formula, space group, case, theory, atomic volume [Å3/atom]
Pt6GeSi2, P-6, +1.5% biaxial strain in the (0001) plane, DFT (PBEsol), 14.7
MoRu9, P-6m2, -, PET-OMat-S (machine-learned potential), 14.0
Nb2S3Se, "Pm, #6", -, PBE+D3(BJ), 19.2
Zn6SSe4Te, P3m1, -, DFT (PBE), 24.0
BiO2Tb2, "I4/mmm, #139", +1.5% biaxial strain in the (100) plane, PET-OMat-S (machine-learned potential), 21.2
As3In6PSb2, "P3m1, #156", +2.4% biaxial strain in the (0001) plane, SevenNet-0 (machine-learned potential), 25.5
LuO8ScTa2, "P2, #3", -, r2SCAN meta-GGA, 12.1
Ge3Si2Sn, "C222, #21", -1% biaxial strain in the (001) plane, PET-OMat-S (machine-learned potential), 24.0